Simulation summary

VASP (PBE) predicts that Au deposited on strained Pd(100) (ε = −2%) at 300 K with a flux of 0.01 ML/s has an intralayer diffusion barrier of 0.552 eV, a step-edge descent barrier of 0.488 eV, a log₁₀(N_isl/cm⁻²) of 12.47, a relative exposed seed area (1 ML deposited) of 3.53 % and a fraction of atoms intermixed into the seed by exchange of 0.0 %.

VASP (PBE) predicts that the Pd epilayer grown at 0.001 monolayers/s on a +2%-strained Pd(100) substrate held at 400 K has an intralayer diffusion barrier of 0.761 eV, a log₁₀(N_isl/cm⁻²) of 12.21, a relative exposed seed area (1 ML deposited) of 27.1 % and a fraction of atoms intermixed into the seed by exchange of 0.0 %.

PBE gives Rh on Rh(100), at 530 K and 0.02 ML/s an intralayer diffusion barrier of 0.912 eV and a step-edge descent barrier of 1.21 eV.

PBE predicts that Cu deposited on strained Pd(100) (ε = −2%) at 284 K with a flux of 0.001 ML/s has an intralayer diffusion barrier of 0.634 eV and a step-edge descent barrier of 0.487 eV.

VASP (PBE) gives the Pd overlayer formed on Rh(100) at T = 480 K and F = 10 ML s⁻¹ an intralayer diffusion barrier of 0.694 eV, a log₁₀(N_isl/cm⁻²) of 12.74, a relative exposed seed area (1 ML deposited) of 18.9 % and a fraction of atoms intermixed into the seed by exchange of 0.0 %.